Computed values

Task: estimate the r2SCAN meta-GGA result for Ta-site Mg in anosovite-type tritantalum pentanitride (8f position, CN = 6 (N), average neighbour distance 2.09 Å) (remark: this charge state isn't settled).
Answer: Bader charge of the Mg atom (defect charge +1) 1.73 e, Bader charge of the Mg atom (defect charge 0) 1.73 e and Bader charge of the Mg atom (defect charge -3) 1.73 e

Q: What does r2SCAN meta-GGA give for Zr-site Mg in zirconium oxide in No. 137?
A: The Bader charge of the Mg atom (defect charge +2) is 1.78 e, the Bader charge of the Mg atom (defect charge 0) is 1.77 e and the Bader charge of the Mg atom (defect charge -2) is 1.77 e.

Q: What does r2SCAN+rVV10 give for a top Mg atom (originally bonded to 5 O) carrying 2 Cl and 1 TMEDA (the surface has 2 H on its O atoms; TMEDA = tetramethylethylenediamine) on bare (100) facet of MgO (in-plane supercell area: 1.41 nm2) (remark: a state may be metastable)?
A: The Bader charge of the Mg atom is 1.71 e, the total Bader charge of the ligands is -1.82 e, the outward displacement of the Mg atom is 2.19 Å, the length of the Mg atom's shortest bond to the surface is 1.96 Å and the number of the Mg atom's remaining bonds to the surface is 1.

Q: What does r2SCAN+rVV10 give for a top Mg atom (originally bonded to 5 Cl) carrying 2 NMe3 on MgCl2(10-14) (1.56 nm² cell) (remark: a state may be metastable)?
A: The Bader charge of the Mg atom is 1.73 e, the total Bader charge of the ligands is -0.02 e, the outward displacement of the Mg atom is 1.52 Å, the length of the Mg atom's shortest bond to the surface is 2.46 Å and the number of the Mg atom's remaining bonds to the surface is 3.